{"formula": "MgSc5N6", "sg": "C2/m", "xc": "r²SCAN+rVV10", "formation energy per atom [eV/atom]": -1.95}
{"formula": "SrMgLaIn", "sg": "P4mm", "xc": "DFT (PBEsol)", "formation energy per atom [eV/atom]": -0.28}
{"formula": "CuAuAg3", "sg": "C2/c", "xc": "DFT (r2SCAN)", "formation energy per atom [eV/atom]": 0.01}
{"formula": "NaH2I", "sg": "P21/m", "xc": "PET-MAD-S 1.6+D3(BJ) (machine-learned potential)", "remark": "doubtful", "formation energy per atom [eV/atom]": -0.79}